Formula; Space group; Case; Theory; Remark; Result
bare C54-TiSi2(001); -; "reaction HfCl4 → HfCl3* + Cl* at a full inhibitor layer of (dimethylamino)trimethylsilane (bound by SiMe3(NMe2) → SiC3H9* + C2H6N*; 1.3 per nm²), 1.57 nm² cell"; r²SCAN+rVV10; "not checked against measurements; the inhibitors move aside, over an unknown barrier; the slab has a lower form"; reaction energy with the products still adsorbed, referenced to the separated reactants -2.54 eV
Si(110):H with one Si–H bond per top-layer atom; -; BCl3 adsorbed, 1.25 nm² surface unit cell; transition-state theory on optB88-vdW//r²SCAN+rVV10; not checked against measurements; "log10 of the rate coefficient for molecular desorption in s⁻¹ at 150 °C 12.0; log10 of the rate coefficient for molecular desorption in s⁻¹ at 250 °C 12.6; log10 of the rate coefficient for molecular desorption in s⁻¹ at 350 °C 13.0"
Si0.5Ge0.5(100)-(2×1), with one H on each dimer atom; -; "C atom (in C5H3F6O2; bonded to 2 C and O) of reacted hexafluoroacetylacetone (enol) (turned into C5H3F6O2 (with H from the slab, on Si)), coverage 0.82 per nm²"; r²SCAN+rVV10; "one random arrangement of the alloy; other products may be lower"; "shortest C–C bond length 1.34 Å; largest bonded C–C distance 1.51 Å; d(C–O) 1.34 Å; vertical distance above the highest heavy atom of the adsorbate-free surface 3.5 Å"
HCO adsorbed on CO-precovered Rh(111) with 9.9 CO per nm²; -; 1.01 nm² surface supercell; rev-vdW-DF2; -; "q_ads (Bader) -0.25 e; work function change upon adsorption, ΔΦ -0.20 eV; wavenumber of the stiffest harmonic adsorbate mode 2897 cm⁻¹"
gaseous (tert-butylimido)tris(diethylamido)niobium (Nb(NtBu)(NEt2)3); -; "N atom (bonded to 2 C and Nb; one of 3 alike), isolated-molecule calculation"; PBEsol ΔSCF on r²SCAN+rVV10 geometries; its lab check passed, but lacked some of these elements; "N 1s BE (vs. E_vac, one-point calibration to experiment) 402.78 eV; nitrogen 1s core-electron binding energy shift (ΔCEBE) from N bonded to 3 H in gaseous NH3 -2.74 eV"
three-Ga-backed N dangling-bond trap near SiO2 on polar-face GaN; -; distance from interface 2 1.0 Å, within GaN, (000-1) N-face in contact with SiO2; HSE; "one site in one model; this method missed its lab check"; isotropic N-14 hyperfine coupling constant of the atom with the largest spin density, charge state 0 36.8 MHz
Ti5Si3; P63/mcm; Li on Si's site, rich limits set by the pure elements or spontaneous vacancies, ignoring other compounds; optB86b-vdW on r²SCAN geometries; not checked against measurements; "dissolution energy of Li from bulk Li (Ti-rich) 1.43 eV; dissolution energy of Li from bulk Li (Si-rich) 3.50 eV"
gaseous tBuF; -; name: tert-butyl fluoride; PBE0-D3(BJ)//ωB97X-D3(BJ); -; "IP_vert 11.25 eV; IP_ad 10.25 eV"
H-Ge(100) surface (2×1, 1 H on each dimer atom); -; etch step (*Ge)2(*GeH)GeH + H2O(g) → (*Ge)2GeH(OH) + *GeH2 (H2O breaking the Ge-Ge dimer bond), 1.28 nm² supercell; HSE06-D3(BJ)//r²SCAN+rVV10; not checked against measurements; "initial-state adsorption energy E_ad (negative for binding) -0.18 eV; relative energy of the product (separated reactants = 0) 0.12 eV"
clean W(110); -; octylphosphonic acid adsorbed, 1.48 nm² surface unit cell; RPBE//r²SCAN+rVV10; "not checked against measurements; crowded by its periodic images"; non-dissociative adsorption energy (negative if bound) -0.12 eV
SiO2 on the polar planes of SiC (4H polytype); -; "Si atom (bonded to 1 H at 1.48 Å and 3 C at 1.84 to 1.88 Å; bonded to the added H; 0.9 Å into the 4H-SiC from the interface at the Si face (0001) of 4H-SiC) at interstitial H (charge +1; 0.6 Å into the amorphous SiO2 from the interface at the Si face (0001) of 4H-SiC) in a stack"; r²SCAN ΔSCF on HSE06 geometries; "atoms' shifts narrowly missed their lab check; one small model of the interface; the frozen core made Si's shifts 12% too large in test molecules"; Si 2p XPS chemical shift from the mean binding energy in the defect-free 4H-SiC interior 0.43 eV
amorphous InGaZnO4 cooled from the melt at 270 K/ps; -; "In atom (neighbours O at 2.03, 2.05, 2.21, 2.25 and 2.31 Å; nearest metal Ga at 2.88 Å; 2.4 Å from the defect) at an O vacancy (charge +2; the missing O was bonded to 2 In and 2 Zn; nearest metals In at 2.2 Å, In at 2.4 Å, Zn at 2.7 Å, Zn at 2.9 Å and Zn at 3.1 Å)"; r²SCAN; "not checked against measurements; a learned potential made the glass; without the cell's charged background, about 0.2 eV higher per unit of positive charge; with the core hole its sign may differ"; "initial-state ΔBE(In 1s) vs. the In mean in the defect-free film 0.69 eV; initial-state ΔBE(In 1s) vs. the same atom without the defect 0.66 eV"
CH3CCHCCH adsorbed on Mo(321); -; -; r²SCAN+rVV10//rev-vdW-DF2; the same calculation in rev-vdW-DF2 missed its lab check; reaction energy of formation from gaseous CH4 and gaseous H2 3.29 eV
gaseous PdMe2⁻; -; anion of: dimethylpalladium; ωB97M-V//ωB97X-D3(BJ); -; spin multiplicity of the lowest electronic state 2
monoclinic hafnia; -; nearest-neighbor Si_Hf–V_Hf pair, charge -3, spin 1/2, about C1 symmetry, nucleus: Hf with 7 O at 2.04 to 2.24 Å, 2.21 Å from the atom with the most spin; r²SCAN on HSE06 geometries; the isotropic part lacks core polarization; "isotropic component of the ¹⁷⁷Hf hyperfine tensor -18.8 MHz; ¹⁷⁷Hf anisotropic hyperfine parameter b (A∥ = a + 2b) -0.64 MHz"
filled β-Mn-type Pt2Mo3N; -; at the r2SCAN equilibrium geometry; r²SCAN; -; "areal ballistic conductance for transport normal to the (001) plane 0.110 ×10¹⁵ S/m²; areal ballistic conductance for transport normal to the (110) plane 0.105 ×10¹⁵ S/m²; areal ballistic conductance for transport normal to the (111) plane 0.107 ×10¹⁵ S/m²"